With PBEsol, we obtain for tetragonal In$_2$ZnMgSr [I$\bar{4}$m2, tetragonal] (remark: without LO-TO splitting) an ω$_{max}$(Γ) of 225 cm^-1.
With PBEsol, we obtain for orthorhombic zinc metagermanate [Amm2, orthorhombic] (+2.4% uniaxial strain along [010], other dimensions held) a strain energy of 6.104 meV/atom and a σ$_{uniaxial}$ (tensile > 0) of 5.655 GPa.
With LDA, we obtain for tetragonal Zn$_3$Ni$_2$Rh [P4/mmm, tetragonal] a D(E) averaged from about 0.2 eV below to about 0.2 eV above E$_F$ of 0.339 states/eV per atom.
With HISS+SOC, we obtain for monoclinic Zn$_4$MgSe$_3$Te$_2$ [Cm, monoclinic] a V/N of 26 Å^3/atom.